| Formula | Symmetry | Case | Functional | Remark | Calculated band gap [eV] |
|---|---|---|---|---|---|
| tetragonal Mo4 Ta1 W5(110) surface | P4/mmm, No. 123 | film thickness 4.5 Å | r2SCAN+rVV10+SOC | - | 0.00 |
| orthorhombic Nb1 O4 Ti1 | Pmma, No. 51 | - | HSE06 | - | 0.00 |
| LaCoC | P21/c | - | HSE12s+SOC | doubtful | 0.27 |
| monoclinic Nb1 Pt1 Se8 Sn2 | P2/m, No. 10 | - | HSE06+D3(BJ) | - | 0.00 |
| hexagonal Ag1 Al1 Y1(11-20) surface | P-6m2, No. 187 | film thickness 11.4 Å | HSE12s | - | 0.00 |
| orthorhombic Mg1 Se2 Te1 Zn2(100) surface | Imm2, No. 44 | film thickness 6.2 Å | LDA | - | 2.22 |
| monoclinic Co2 Hf3 Si4(110) surface | C2/m, No. 12 | film thickness 10.7 Å | HSE06 | - | 0.00 |
| orthorhombic Cr1 Ru3 | Pmmn, No. 59 | - | optB88-vdW | - | 0.00 |
| monoclinic Pd8 Ti2 V1(001) surface | C2/m, No. 12 | film thickness 11.9 Å | r2SCAN | - | 0.00 |
| tetragonal Au5 Cu1 Y8 Zn2 | I4/mmm, No. 139 | - | HISS | - | 0.00 |
| monoclinic Ba1 Br2 H4 O2(001) surface | C2/c, No. 15 | film thickness 3.8 Å | HSE06 | - | 5.38 |
| monoclinic C5 Ta3 V2(100) surface | C2/m, No. 12 | film thickness 4.4 Å | HSE06 | - | 0.00 |
| monoclinic ordered AgSe0.5S1.5 | Cc, No. 9 | - | HSE06 | - | 2.58 |
| tetragonal Al1 Co2 Cu2(001) surface | I4/mmm, No. 139 | film thickness 21.3 Å | HSE06 | - | 0.00 |
| orthorhombic Ga4 Mg2 Zn3(110) surface | Fmmm, No. 69 | film thickness 4.4 Å | HISS | - | 0.00 |
| CaRuAsF | P4/nmm | (100) surface, 4.0 Å film | vdW-DF | - | 0.21 |